Simulation summary

Calculations on Be on Al's site in CsRbGaAlSe4 (C2) with derived from HSE06, and from the study of a defect (r2SCAN, against HSE06's band edges) yield a distance from the dopant's acceptor transition level to the nearer of the VBM and CBM of 0.83 eV. Calculations on the point defect Zr<sub>Nb</sub> in AcNbO<sub>4</sub> (I4<sub>1</sub>/a, No. 88) with derived from HSE06, and from the study of a defect (r2SCAN, against HSE06's band edges, with one trapped carrier's self-interaction removed) yield a distance from the dopant's acceptor transition level to the nearer of the VBM and CBM of 1.34 eV. Calculations on the point defect B<sub>C</sub> in KSc(CO<sub>3</sub>)<sub>2</sub> (R-3c, No. 167) with derived from HSE06, and from the study of a defect (r2SCAN, against HSE06's band edges, with one trapped carrier's self-interaction removed) yield a distance from the dopant's acceptor transition level to the nearer of the VBM and CBM of 2.09 eV. Calculations on the point defect Si<sub>V</sub> in CsVN<sub>2</sub> (Fd-3m, No. 227) with derived from HSE06 and from a hydrogen-like model (on r2SCAN's band mass) yield a distance from the dopant's acceptor transition level to the nearer of the VBM and CBM of 0.00 eV. With derived from HSE06, and from the study of a defect (r2SCAN+rVV10, against HSE06's band edges, with one trapped carrier's self-interaction removed), we obtain for the point defect In<sub>Sn</sub> in MgSn<sub>2</sub>S<sub>3</sub> (Pnma, No. 62) a distance from the dopant's acceptor transition level to the nearer of the VBM and CBM of 0.69 eV. With derived from HSE06, and from the study of a defect (r2SCAN, against HSE06's band edges, with one trapped carrier's self-interaction removed), we obtain for the point defect Li<sub>Zn</sub> in PbMg<sub>4</sub>Zn<sub>14</sub>Sn<sub>3</sub>Te<sub>2</sub>O<sub>32</sub> (C2, No. 5) a distance from the dopant's acceptor transition level to the nearer of the VBM and CBM of 1.15 eV. With derived from HSE06 and from a hydrogen-like model (on r2SCAN's band mass), we obtain for the point defect Be<sub>Al</sub> in ZnAlNS (Pca2<sub>1</sub>, No. 29) a distance from the dopant's acceptor transition level to the nearer of the VBM and CBM of 0.12 eV. With derived from HSE06, and from the study of a defect (r2SCAN+rVV10, against HSE06's band edges), we obtain for the point defect In<sub>Sn</sub> in Mg<sub>3</sub>HfSn<sub>4</sub>I<sub>18</sub> (C2, No. 5) a distance from the dopant's acceptor transition level to the nearer of the VBM and CBM of 1.01 eV. Calculations on the point defect K<sub>Ba</sub> in Ba<sub>3</sub>Te<sub>2</sub>O<sub>9</sub> (R-3c, No. 167) with derived from HSE06, and from the study of a defect (r2SCAN, against HSE06's band edges, with one trapped carrier's self-interaction removed) yield a distance from the dopant's acceptor transition level to the nearer of the VBM and CBM of 1.09 eV. Calculations on the point defect Li<sub>Zn</sub> in chalcopyrite ZnGeP<sub>2</sub> (I-42d, No. 122) with derived from HSE06 and from a hydrogen-like model (on r2SCAN's band mass) yield a distance from the dopant's acceptor transition level to the nearer of the VBM and CBM of 0.03 eV. With derived from HSE06, and from the study of a defect (r2SCAN, against HSE06's band edges), we obtain for the point defect K<sub>Ba</sub> in Ba<sub>2</sub>MgH<sub>2</sub>S<sub>2</sub> (I4/mmm, No. 139) a distance from the dopant's acceptor transition level to the nearer of the VBM and CBM of 1.51 eV. With derived from HSE06, and from the study of a defect (r2SCAN, against HSE06's band edges, with one trapped carrier's self-interaction removed), we obtain for the point defect Na<sub>Cd</sub> in PbCd<sub>3</sub>Si<sub>2</sub>O<sub>9</sub> (P2<sub>1</sub>/c, No. 14) a distance from the dopant's acceptor transition level to the nearer of the VBM and CBM of 1.13 eV. Calculations on the point defect In<sub>Sn</sub> in Sc<sub>2</sub>Sn<sub>3</sub>Br<sub>12</sub> (R3c, No. 161) with derived from HSE06, and from the study of a defect (r2SCAN+rVV10, against HSE06's band edges) yield a distance from the dopant's acceptor transition level to the nearer of the VBM and CBM of 1.52 eV. With derived from HSE06, and from the study of a defect (r2SCAN, against HSE06's band edges), we obtain for the point defect Na<sub>Mg</sub> in LiMg<sub>15</sub>Al<sub>2</sub>Te<sub>18</sub> (P-1, No. 2) a distance from the dopant's acceptor transition level to the nearer of the VBM and CBM of 1.44 eV. Calculations on the point defect Li<sub>Zn</sub> in CdZn<sub>2</sub>O<sub>3</sub> (Cmc2<sub>1</sub>, No. 36) with derived from HSE06, and from the study of a defect (r2SCAN+rVV10, against HSE06's band edges, with one trapped carrier's self-interaction removed) yield a distance from the dopant's acceptor transition level to the nearer of the VBM and CBM of 0.18 eV. Calculations on Be_Al in monoclinic AlCsRbS4Tl (#15) with derived from HSE06, and from the study of a defect (r2SCAN, against HSE06's band edges) yield a distance from the dopant's acceptor transition level to the nearer of the VBM and CBM of 1.21 eV.